isolated Hf atom adsorbed at the B-type ledge of Ru(0001) (triangular microfacet geometry)
functional: GGA-PBEsol
closest Ru contact distance at the base of the step: 2.54 Å
AIM atomic charge at the step's foot: 1.19 e
magnitude of the Hirshfeld spin moment at the step's foot: 0.00 Bohr magnetons